According to rev-vdW-DF2, Zr(CH3O)(MeCp)(CH3) adsorbed on Al-terminated D023-ZrAl3(110) has a nearest-neighbour Zr_ads–Al_surf distance of 2.93 Å, a nearest-neighbour C_ads–Al_surf distance of 2.17 Å, a nearest-neighbour O_ads–Al_surf distance of 1.87 Å, a longest intra-adsorbate Zr-C bond length of 2.59 Å, a longest C–C bond in the adsorbed species of 1.50 Å and a zirconium–oxygen bond length in the adsorbate of 2.20 Å.